First-principles data

* 4H-silicon carbide [P6$_{3}$mc, hexagonal], vanadium substitutional on Si neighboring a H interstitial defect, at a hexagonal (h) Si lattice site, total spin moment 2 μB in the 0 charge state and 1 μB in the -1 charge state, a metastable rather than ground state in the 0 charge state: HISS (remark: a lower electronic state was found; one vibration describes it poorly; such barriers missed their lab check, and real ones can be far lower) classical electron capture barrier at charge 0 from the configuration coordinate diagram 0.06 eV, electron capture barrier from Marcus theory (initial charge state 0) 0.05 eV
* amorphous Ga-Zn oxide (Ga:Zn = 1:2), O atom (bonded to 2 Ga and 2 Zn at 1.84 to 2.30 Å), defect-free, quenched sample 6: r2SCAN with semicore states (remark: such values missed their lab check; a learned potential made the glass) electric quadrupole coupling constant C_Q of the O-17 nucleus 2.98 MHz
* transition state of the gas-phase oxidative addition Ir(hfac)(CO)2 + N2H4 → Ir(hfac)(NH2)2(CO)2, singlet path; hfac: hexafluoroacetylacetonate: ωB97X-D3(BJ) (remark: spin-contaminated) breaking N-N bond distance 2.04 angstrom, Mayer BO (N-N, breaking) 0.56, length of the shorter forming Ir–N bond 2.00 angstrom, transition-state Mayer bond order of the shorter forming Ir-N bond 0.80, r(Ir–N) of the longer forming bond 2.23 angstrom, B$_{Mayer}$(Ir–N) for the longer forming bond 0.50
* reaction Mo(PhEt)2* → Mo(cyclo[C(CHCH3)CHCHCHCHCH])(PhEt)* + H* on Mo(321) precovered with 0.6 PhEt per nm², 1.67 nm² cell, PhEt: ethylbenzene: harmonic transition-state theory on r2SCAN+rVV10//rev-vdW-DF2 (remark: the same calculation in rev-vdW-DF2 missed its lab check on clean surfaces' barriers; any barrier to entering the layer is left out; may be too fast, as any rise to the separated fragments isn't counted) log10 of the reactive sticking coefficient at 300 °C, neglecting site blocking by the layer 0.0
* the reaction SiCl3N(CH3)2* → SiCl2N(CH3)2* + Cl* on Si-terminated HfSi(210) (axes b < c < a): RPBE//rev-vdW-DF2 (remark: the reactant is unbound in this method, so this means little) transition-state energy relative to the adsorbed reactant 0.24 eV
* bare GaN(10-10), F atom (bonded to Mo; F-Mo 1.85 Å) of intact adsorbed MoF6, coverage 1.01 per nm²: r2SCAN on r2SCAN+rVV10 geometries ground-state Bader charge of F -0.54 e
* Cl2 adsorbed on Si(111), with one Cl on each top Si atom, coverage 0.87 per nm², intact: r2SCAN+rVV10 net charge of the adsorbed species by Bader partitioning 0.00 e, vacuum level shift upon adsorption 0.01 eV
* tantalum trialuminide [I4/mmm, tetragonal], (101) surface plane, relaxed 1×1 D0_22 slab (17.5 Å thick, Al-terminated both sides, cut at a 0.87 Å layer gap), one face, the Ta atom lying 1.65 Å below the outermost atom: r²SCAN (remark: r2SCAN probably overstates the clean faces' magnetism) vertical shift from the bulk lattice site (positive towards the vacuum) 0.01 angstrom, displacement parallel to the surface from the ideal bulk site 0.00 angstrom, Bader charge -1.22 e, d$_{min}$(Ta-Al) 2.715 angstrom, local magnetic moment 0.06 μB
* monoclinic zirconia, Mg$_{Zr}$-Ta$_{Zr}$, charge -2, spin 1/2, about C1 symmetry, nucleus: Zr with 7 O at 2.06 to 2.28 Å, 3.45 Å from the atom with the most spin: DD-PBE0 on HSE06 geometries (remark: hardly checked against measurements for such a metal; the isotropic part is numerically unsure by about 3 MHz; the isotropic part lacks core polarization) ⁹¹Zr isotropic hyperfine coupling constant -11.9 MHz
* inward diffusion of O at the Al-terminated NiAl(100) surface, 1.5 O atoms/nm², from its most stable site up to 2.15 Å deep to that 2.15 to 4.3 Å deep: RPBE on rescaled rev-vdW-DF2 geometries (remark: not checked against measurements) overall activation energy (no ZPE) 0.51 eV
* PtSSe (S/Pt/Se, bottom to top) atop monolayer PtSe$_{2}$, AbC CaB stacking, bottom-up stacking notation, uppercase anions, strained into a commensurate 1×1 cell: rev-vdW-DF2 (remark: not checked against measurements) Δφ (electrostatic potential in vacuum, above minus below) 566.7 mV
* reaction Ni(CH3CH(CH3)NCHCHNC(CH3)CH3)(iPr-dad)* → Ni(iPr-dad)* + CH3CH(CH3)NCHCHNC(CH3)CH3* on Ni/Si-terminated NiSi(010) (axes b < a < c), iPr-dad: 1,4-diisopropyl-1,4-diazabutadiene: rev-vdW-DF2 (remark: this method missed its lab check) transition-state energy relative to the adsorbed reactant 0.24 eV
* am-InGaZnO$_{4}$, O atom (bonded to 1 In, 1 Ga and 1 Zn; 2.52 Å from the defect) at an O vacancy holding one H (charge -1; as H on metal; the missing O was bonded to 2 Ga and 1 Zn; nearest metals Ga at 1.4 Å, Zn at 1.9 Å, Ga at 2.3 Å, Ga at 3.0 Å and Zn at 3.4 Å): r²SCAN (remark: such values missed their lab check; a learned potential made the glass; it may ionize in a larger cell; metals trap two of the electrons, and in HSE06 such forms are almost never as stable as charge +1) electric quadrupole coupling constant C_Q of the O-17 nucleus 4.55 MHz, η (EFG) 0.33
* Nb [Im-3m], Bi on Nb's site at the 1/2⟨111⟩ screw dislocation, Burgers vector 1/2⟨111⟩, line along ⟨111⟩, one defect per 8.5 Å of line: GGA-PBEsol shortest interatomic distance to Bi in the bulk crystal 2.89 angstrom, net charge on the bismuth atom from Löwdin population analysis, in the bulk -0.06 e
* single W adatom on the Ru(0001) surface alloy with 25 at.% Ti in the outermost layer: transition-state theory on r2SCAN+rVV10 (remark: not checked against measurements; the added element's arrangement is assumed) hopping rate per path in the easiest direction at 25 °C 5.6e-19 s⁻¹, hopping rate per path in the easiest direction at 100 °C 8.5e-13 s⁻¹, hopping rate per path in the easiest direction at 250 °C 9.4e-06 s⁻¹, hopping rate per path in the easiest direction at 400 °C 0.076 s⁻¹
* clean TaC(100) surface with an adsorbed Sn_5 cluster, most stable structure located, not reacted with the substrate: GGA-PBEsol (remark: the same calculation in r2SCAN+rVV10 missed its lab check; a larger cell may hold a lower, longer shape) energy per atom to break the cluster up completely into isolated adatoms on the surface 0.07 eV, E_(N−1) + E$_{1}$ − E$_{N}$ (adsorbed clusters and isolated adatom) 0.06 eV, energy cost of dividing into two surface-bound clusters with 3 and 2 atoms -0.04 eV
* Rh(acac)(CO)$_{2}$ on the Zn-precovered Rh(111) slab, 15.9 Zn nm⁻², 1.57 nm² cell, acac: acetylacetonate: r2SCAN+rVV10//rev-vdW-DF2 (remark: the same calculation in rev-vdW-DF2 missed its lab check on clean surfaces; the slab's lower magnetic state isn't used) energy of adsorption (negative = exothermic) -1.14 eV
* Se_P-doped InAlP$_{2}$ (P-4m2) at 3.12% site fraction, 6.8×10²⁰ Se/cm³, chemically ordered alloy, periodic neutral impurities, r2SCAN lattice of the undoped host, spin-orbit coupling neglected: LAK on r2SCAN geometries (remark: the same calculation in HSE06 missed its lab check) calculated ΔE$_{g}$ (undoped host, same electron density, jellium background) 0.001 eV
* beta-gallium oxide [C2/m, monoclinic], Os$_{Ga}$ defect, charge +2, spin 3/2, on the Ga site with 6 O at a mean 2.00 Å, about Cs symmetry, nucleus: Ga with 4 O at 1.82 to 1.92 Å, 3.39 Å from the atom with the most spin: r2SCAN on HSE06 geometries C$_{Q}$(⁶⁹Ga) 25.9 MHz, atomic spin population (Voronoi partitioning) 0.006 electrons
* stibnite antimony trisulfide [Pnma, orthorhombic], Zn$_{Sb}$ defect, at the 4c position, 6 × S at ⟨d⟩ = 2.84 Å, Δμ = 0 for every species exchanged, relative to its elemental phase: rev-vdW-DF2 with HSE06 band edges (remark: not checked against measurements) midgap formation energy -0.22 eV, lowest-formation-energy charge state at midgap -1 e
* wurtzite Al$_{0.75}$Sc$_{0.25}$N in which Ca replaces 4.17% of the cations and O replaces 4.17% of the anions, zero pressure, single Al$_{34}$Sc$_{12}$Ca$_{2}$N$_{46}$O$_{2}$ SQS realization, uniform (no nucleation or domain walls) switching through the layered hexagonal structure: GGA-PBEsol (remark: not checked against measurements) energy barrier for polarization reversal 90.2 meV per formula unit, energy of the switched state relative to the initial state, with the dopant sites unchanged 11.3 meV per formula unit, spontaneous polarization P$_{s}$ (half the switched charge along c) 109.4 μC/cm2
* interstitial H near the interface of HfO2/SiO2 on Si(001) (model 2), 0.6 Å into the Si from interface 4, the lower (001) face of Si against SiO2, bonded to 1 O at charge +1, bonded to 1 Hf + 1 Si at charge -1: HSE06 (remark: one site in one model; its depth differs with its charge) net spin polarization N↑ − N↓ in charge state +1 0.00 μB, shortest bond length of the H atom, to O, charge state +1 0.969 angstrom, atomic charge of H in the intrinsic atomic orbital basis, charge state +1 0.43 e
* corundum (alumina), La$_{Al}$-Zr$_{Al}$, charge +2, spin 1/2, about C1 symmetry, nucleus: Al with 6 O at 1.78 to 2.03 Å, 1.97 Å from the atom with the most spin: PBEsol on HSE06 geometries ²⁷Al C$_{Q}$ 5.32 MHz, atomic spin population (Voronoi partitioning) -0.005 electrons
* one sulfur atom incorporated substitutionally on the silicon sublattice of TiSi$_{2}$ (C54 phase) 2.8 Å below the Si/Ti-terminated (131) surface, a < b < c setting: rev-vdW-DF2 height h of S above the top atoms of the bare surface -2.81 angstrom, Δr(S) relative to the lattice site 0.03 angstrom, nearest S–Ti separation 2.47 angstrom, nearest S–Si separation 2.57 angstrom, AIM atomic charge q_S -1.09 e, maximum host-atom displacement Δr$_{max}$ 0.23 angstrom